Calculated properties

Compound & Symmetry & System & Functional & Remark & E$_{form}$ [eV/atom] \\
\hline
γ-GaSe & R3m & sheet, 1 layer & r2SCAN+D3(BJ) & doubtful: it includes the strain energy of another functional's geometry & -0.6 \\
LiO$_{4}$I & I4$_{1}$/a & 2D sheet, 1 layer & MACE-MPA-0+D3(BJ) (machine-learned potential) & - & -0.9 \\